Calculated properties

[B3LYP-D4/C-PCM] IM2 along the aqueous-phase pathway for Si–N bond breaking by the H₂F₃⁻ anion in the Si(NH₂)₂(OH)-NH₂ cluster model of silicon nitride, 3 further explicit waters, etchant at 1 mol/L, associative path; at this point: adduct: Si-N bond distance (bond to the leaving group) = 1.980 Å, internuclear separation R(Si–F) of the new bond = 1.724 Å, ∠(new ligand–central atom–leaving group) = 177 deg
[r2SCAN-D4//ωB97X-D3(BJ)] the gas-phase dissociative ionization e⁻ + CoEt(CO)4 → CoEt(CO)3⁺ + CO + 2 e⁻ (remark: not checked against measurements; the double hybrid and the other functionals disagree): thermochemical reaction threshold ΔE(0 K) = 8.70 eV
[r2SCAN+rVV10] hydroxylated monoclinic HfO2(-111), with 2.3 terminal OH and 2.3 bridging OH per nm², band of the O-H stretch of OH bonded to Hf (one mode per cell) at the reacting site before the step O-H* + InMe3 → O-InMe2* + CH4, 1.3 nm² cell (remark: not checked against measurements): infrared intensity per cell for polarization perpendicular to the surface = 13 km/mol
[r2SCAN on r2SCAN+rVV10 geometries] AlN(0001) slab with three F adatoms per four first-layer Al atoms, surface Al atom (bonded to 3 N and F; 1.8 Å below the adsorbate-free surface's top heavy atom) beside intact adsorbed HNMe2, surface concentration Γ = 1.00 nm⁻² (remark: the slab has an unscreened polarization field; a bond of the surface opens): Bader effective charge of aluminum in the ground state = 2.42 e, q_Bader(Al) with the core hole (hole charge included) = 2.69 e
[HSE06-D3(BJ)//r2SCAN+rVV10] hydrogen-terminated Si(001)-2×1 surface with an in-plane strain of −1.5%, neutral In atom on Si's site, 2.29 nm² supercell (remark: r2SCAN+rVV10 missed its lab check; its electronic state is in doubt): segregation energy from the ninth atomic layer to the top atomic layer (negative if favourable) = -0.45 eV, segregation energy L9 → L2, negative if segregation is favoured = -0.21 eV, segregation energy, ninth to third atomic layer between the dimer rows, negative values favorable = -0.43 eV, E_seg(9→3, under a dimer row), negative if favourable = 0.11 eV, fourth-layer between-row segregation energy relative to the ninth layer, negative if favourable = -0.28 eV, ΔE_seg, 9th-to-4th-layer under-row site, negative = favorable = 0.25 eV
[r2SCAN meta-GGA] nitrogen vacancy with added fluorine near the interface between Si₂N₂O and (001) silicon, 0.2 Å from interface 1 on the Si side (remark: one site in one model; one charge is only metastable; the same calculation in HSE06 missed its lab check): Fermi energy relative to the Si VBM at which charge states +2 and +1 are equally stable = -0.14 eV, Fermi energy relative to the Si VBM at which charge states +2 and 0 are equally stable = -0.14 eV, Fermi energy relative to the Si VBM at which charge states +1 and 0 are equally stable = -0.15 eV, Fermi energy relative to the Si VBM at which charge states 0 and -1 are equally stable = 1.46 eV
[ωB97M-V/C-PCM//B3LYP-D4] splitting of the BF₂-OSi(OH)₃ cluster (borosilicate glass model) at its B-O linkage by F⁻ in aqueous medium, 3 added explicit waters, c(etchant) = 1 mol/L, along the associative path (remark: this method missed its lab check; no saddle was found, so a constrained structure stands in for it): free energy of TS1 (B–O formation with H transfer) relative to the isolated reactants at 25 °C = -0.4 kJ mol⁻¹
[r2SCAN meta-GGA] N replacing O near the interface of an amorphous Al₂O₃ layer on amorphous InGaZn₄O₇, 0.0 Å into the amorphous Al2O3 from interface 1, at a site bonded to 2 Al + 2 Zn, Fermi level at the VBM of amorphous InGaZn4O7, against N2 molecules and O2 molecules (remark: one site in one model; not checked against measurements): ΔHf (q = 0) = 5.05 eV, ΔHf (q = -1) = 5.64 eV
[r2SCAN meta-GGA] amorphous 1:4:1 indium-gallium-zinc oxide, Ga atom (bonded to 5 O at 1.84 to 2.05 Å), quenched structure 6, no defects (remark: such values missed their lab check; a learned potential made the glass): ⁷¹Ga quadrupole coupling constant (C_Q) = -11.1 MHz, EFG tensor asymmetry = 0.58
[r2SCAN meta-GGA] N on Si's site with added H near the interface of Si3N4 on Si(001), 2.1 Å into the Si from interface 1 (remark: one site in one model; includes a wider rearrangement of the stack; its depth differs with its charge; not checked against measurements): binding energy with respect to atomic H (positive = exothermic binding), q = -1 → -1 = 2.94 eV
[r2SCAN-D4/SMD//B3LYP-D4] Si(SiH₃)₃–Cl + HF reaction in water (Si–Cl cleavage, cluster model of Si following a halogen etch), 1 extra explicit H2O, 1 M etchant, associative mechanism (remark: this method missed its lab check; no saddle was found, so a constrained structure stands in for it; in ωB97M-V/SMD it lies below a neighboring minimum, so is no barrier from that side): Gibbs energy at 25 °C of the second transition state, where the silicon–chlorine bond breaks, referenced to infinitely separated reactants = 44.2 kJ mol⁻¹
[PBEsol on HSE06 geometries] wurtzite GaN (P63mc), interstitial Ir, charge 0, spin 1/2, about Cs symmetry, nucleus: Ga with 4 N at 1.88 to 1.96 Å, 3.63 Å from the atom with the most spin, mean of 2 alike (remark: the isotropic part lacks core polarization): isotropic hyperfine parameter a(⁶⁹Ga) = 15.4 MHz, ⁶⁹Ga anisotropic hyperfine parameter b (A∥ = a + 2b) = 3.68 MHz
[HSE06 hybrid DFT] zinc-blende SiGe, Se incorporated on the Si sublattice (SeSi), an ordered alloy, charge +1, spin 1/2, about Td symmetry, nucleus: Ge with 4 Si at 2.40 Å, 6.6 Å from the atom with the most spin, mean of 12 alike (remark: the isotropic part lacks core polarization): ⁷³Ge isotropic HF parameter a = -2.42 MHz, ⁷³Ge anisotropic hf coupling A_aniso (A∥ = A_iso + 2A_aniso) = 0.00 MHz
[r2SCAN+rVV10] α-cristobalite SiO₂(101) with single silanols (one OH per surface Si) at 4.9 per nm², reaction O-H* + V(NMe2)4 → O-V(NMe2)3* + HNMe2 (first ligand exchange), 1.63 nm² surface cell (remark: not checked against measurements): adsorption energy of the reactant before it reacts (negative values mean binding) = -0.98 eV, reaction energy after desorption of the gaseous product, relative to the separated reactants = -1.00 eV, reaction energy from separated reactants to separated products, best site found = -1.29 eV, reaction energy excluding product desorption (separated reactants to adsorbed products) = -1.30 eV, E_des of the gaseous product = 0.30 eV
[r2SCAN meta-GGA] an extra H atom in amorphous Ta75Si25, in one cell, at the highest saddle of the easiest endless path, with nearby atoms Ta 1.84, Ta 1.87, Ta 1.87 Å away, without zero-point energy (remark: this method missed its lab check on diffusion barriers; for H in metallic glasses such barriers are mostly above the measured ones; a learned potential made the glass): Ea,perm (per atom, vs. H₂ gas) = 0.09 eV, diffusion energy barrier = 0.60 eV
[r2SCAN-D4/SMD//B3LYP-D4] the aqueous cleavage of the Zr-O bond of ZrF3-OZr(OH)3 (a cluster model of ZrO2) by H2O2 (keeping its O-O bond), 3 further explicit waters, etchant at 1 mol/L, a path on which the metal first binds the new group (remark: this method missed its lab check; includes the metal's uptake of water; the metal may hold too few waters; forms with a further bridge, which can be much lower, were left out): ΔGRC relative to isolated reactants (T = 25 °C) = -87.9 kJ mol⁻¹, Gibbs free energy of the first transition state (Zr-O bond formation) relative to the separated reactants at 25 °C = -64.9 kJ mol⁻¹, ΔG for forming the first intermediate, with the bond unbroken and a new non-water ligand on the metal, from the separate reactants at 25 °C = -95.9 kJ mol⁻¹, free energy of the hydrogen-transfer transition state TS2 with respect to the isolated reactants at 25 °C = -99.2 kJ mol⁻¹, second-intermediate free energy referenced to the free reactants (bond not yet broken, entering group other than water bonded to the metal, 25 °C) = -123.7 kJ mol⁻¹
[HSE06 hybrid DFT] 4H-carborundum, Ru interstitial (Ruᵢ), 4H polytype, charge +1, spin 1/2, about Cs symmetry, nucleus: Ru with 6 Si at 2.14 to 2.63 Å and 6 C at 2.19 to 2.35 Å, part of the defect and with the most spin: integrated spin magnetization in the atom's Voronoi volume = 0.549 electrons, Ns↑ − Ns↓ in the atom's PAW sphere = 0.002 electrons, atomic p spin population ρp (PAW sphere) = 0.001 electrons, atomic d spin population ρd (PAW sphere) = 0.543 electrons
[binary-encounter-Bethe (BEB) theory on G0W0 levels//ωB97X-D3(BJ)] gaseous PH2F, name: fluorophosphine (remark: not checked against measurements): ionization rate constant Kiz for Maxwellian electrons at Te = 2 eV = 9.3e-17 m³/s, ionization rate constant Kiz for Maxwellian electrons at Te = 3 eV = 8.3e-16 m³/s, ionization rate constant Kiz for Maxwellian electrons at Te = 5 eV = 5.8e-15 m³/s, ionization rate constant Kiz for Maxwellian electrons at Te = 10 eV = 3.2e-14 m³/s
[RPBE at r2SCAN's lattice] rutile germanium(IV) oxide, N-vacancy pair (NO–VO), charge +4, C1 but nearly Cs symmetry, local vibrational mode: the 2nd highest of 2, mainly a stretch of Ge-N (remark: its lab check passed, but had no case like this): harm. freq. = 969 cm⁻¹
[r2SCAN+rVV10] hydroxylated α-Al2O3(1-102), with 4.1 terminal OH and 4.1 bridging OH per nm², gain peak (mostly the O-H stretch of hydrogen-bonded OH bonded to three Al; the 2nd highest in wavenumber of 3 such) in the infrared difference spectrum (after less before, reacting groups only, field normal to the surface, 20 cm-1 line width) of the step O-H* + SiMe3(NMe2) → O-SiMe3* + HNMe2, 1.2 nm² cell (remark: such values missed their lab check in r2SCAN+rVV10; the product may have lower forms): harm. freq. = 2925 cm⁻¹
[r2SCAN ΔSCF on r2SCAN+rVV10 geometries] W(110)-(2×1) with 0.5 ML of O in threefold hollow sites, N atom (in NH2; bonded to 2 H, and to 2 W of the surface) of the adsorbed product of the step NH3 → NH2* + H* (NH3 dissociates at a bond to H), surface concentration Γ = 0.88 nm⁻² (remark: its lab check passed, but had no case like this; the product may have lower forms): N 1s binding energy (referenced to the Fermi level, calibrated to one measured line) = 398.16 eV
[r2SCAN+rVV10] clean (110) surface of rutile-phase TiO₂ following HBr adsorption to a coverage of 7.8 molecules/nm², 1.15 nm² surface cell (remark: a rebuilt layer, which a real surface needn't reach; sensitive to the slab's thickness): ΔV_vac relative to the unmodified surface, referenced to the bulk-like potential in the slab interior = 1.39 eV
[PW6B95-D3(BJ)//ωB97X-D3(BJ)] product complex of the gas-phase protolysis Rh(Me-amd)(CO)2 + CH3SH → Rh(CH3S)(CO)2 + HMe-amd, singlet; HMe-amd: N,N'-dimethylacetamidine, Me-amd: N,N'-dimethylacetamidinate (remark: not checked against measurements): 298 K enthalpy referenced to the isolated reactants = -96.1 kJ mol⁻¹
[r2SCAN+rVV10//rev-vdW-DF2] Mo(CH₂CHCHCH₂)₃(ads) → Mo(CH₂CHCHCH₂)₂(CH₂CHCHCH)(ads) + H(ads) on the Mo(110) surface (remark: the same calculation in rev-vdW-DF2 missed its lab check): barrier height from the adsorbed reactant to the transition state = 0.21 eV, apparent activation barrier, referenced to the gas-phase reactant = -7.20 eV
[RPBE] platinum dialuminide (Fm-3m), CaF2-type lattice under a superposed triaxial tension of 2 GPa, sheared in the (001) plane in the [110] direction, other stresses relaxed, referenced to the hydrostatic state (remark: past the first instability in r2SCAN): Cauchy shear stress τ under 35% shear deformation = 10.8 GPa, Cauchy shear stress τ under 38.5% shear deformation = 12.2 GPa, Cauchy shear stress τ under 40.2% shear deformation = 12.7 GPa, Cauchy shear stress τ under 42% shear deformation = 12.7 GPa, Cauchy shear stress τ under 43.8% shear deformation = 12.3 GPa, Cauchy shear stress τ under 45.5% shear deformation = 11.5 GPa
[harmonic transition-state theory on RPBE//rev-vdW-DF2] bond scission in SiClI* yielding SiCl* + I* on Si-terminated HfSi(210) (axes chosen so that b < c < a): lg(k_fwd/s⁻¹) at 200 °C = 11.2, lg(k_fwd/s⁻¹) at 300 °C = 11.4, lg(k_fwd/s⁻¹) at 400 °C = 11.6, log10 of the reverse rate constant in s⁻¹ at 300 °C, per site at unit coverages = 9.6
[RPBE] H diffusion along the Σ13 (320)[001] symmetric tilt grain boundary in fcc Cu (remark: the same calculation in r2SCAN missed its lab check): energy of H in the substitutional position above its ground-state configuration there = 0.18 eV, ΔE(H_i) relative to the most stable H state there = 0.00 eV
[harmonic transition-state theory on rev-vdW-DF2] the reaction Hf(N(CH3)2)3(NH3)* → Hf(N(CH3)2)2(NH3)* + N(CH3)2* on Hf/N-terminated HfN(100) (remark: this method missed its lab check on barriers): lg(k_fwd/s⁻¹) at 200 °C = 7.3, lg(k_fwd/s⁻¹) at 300 °C = 8.5, lg(k_fwd/s⁻¹) at 400 °C = 9.3, log10 of the reverse rate constant in s⁻¹ at 300 °C, per site at unit coverages = 2.8
[r2SCAN+rVV10] single Au adatom on unpassivated W-terminated WC(0001): adatom–W bond length (shortest) at the most stable site = 2.69 Å, vertical distance above the outermost atom of the clean surface, at the minimum-energy site = 2.07 Å, net atomic charge from Bader analysis at the most stable site = -0.51 e, absolute Hirshfeld spin moment of the adatom at its most stable site = 0.00 μB
[r2SCAN+rVV10] MgF2(110), reaction Mg(PEt3)* + 2 F* → Mg vacancy + MgF2(PEt3)(g) at a top Mg atom (originally bonded to 5 F), 1.58 nm² cell (remark: not checked against measurements): desorption energy of the volatile etch product = 6.66 eV
[r2SCAN+rVV10] polar o-phase (Pca21) ZrO₂ (010) film with 6 layers of metal ions and vacuum on both sides, polar axis ∥ c, 1 (3 O → 2 N)/27 Å² per face (remark: not checked against measurements; the bare film is only metastable): reaction energy ΔE of the bare slab with NH₃, giving off H₂O, per 3 O removed and 2 N incorporated (ΔE < 0 favourable) = 5.029 eV, ionization energy shift with respect to the bare film (referenced to the bulk band edge, average of both faces) = -1.63 eV
[ωB97M-V/SMD//B3LYP-D4] the aqueous cleavage of the Si-O bond of Si(OSiH3)F2-OSiH3 (a cluster model of SiO2) by acid hydrolysis with H3O⁺, no further explicit waters, etchant at 1 mol/L, associative path (remark: this method missed its lab check; the change with temperature is unreliable; with so few waters the barrier may be far off): Gibbs free energy barrier at 80 °C (largest rise from the reactants or any preceding minimum) = 109.9 kJ mol⁻¹, log10 of the pseudo-first-order Eyring rate constant per bond in s⁻¹ at 80 °C and 1 mol/L etchant = -3.4, Gibbs free energy barrier at 160 °C (largest rise from the reactants or any preceding minimum) = 120.4 kJ mol⁻¹, log10 of the pseudo-first-order Eyring rate constant per bond in s⁻¹ at 160 °C and 1 mol/L etchant = -1.6